{"formula": "Sc2GaAlN4", "sg": "Cm", "case": "Al-site B (BAl), substitution level 1/4", "xc": "r2SCAN+D3(BJ)-ATM", "computed widest gap near the Fermi level [eV]": 2.484, "computed gap between filled and empty levels [eV]": 2.484}
{"formula": "CrZnSF5", "sg": "P1", "xc": "rMS-RPBEl", "largest spin moment on one atom [μB]": 2.863}
{"formula": "BiBr3", "sg": "R-3", "xc": "PBEsol+D3", "remark": "doubtful: it includes the strain energy of another functional's geometry", "formation energy [eV/atom]": -0.98, "expt.": "BiBr3 (P21/c): formation enthalpy -276.1 kJ/mol (298 K)"}
{"formula": "Pd4Ag", "sg": "R-3m", "case": "(10-11) facet, 7.1 Å thick film", "xc": "GGA-PBEsol", "work function [eV]": 5.00}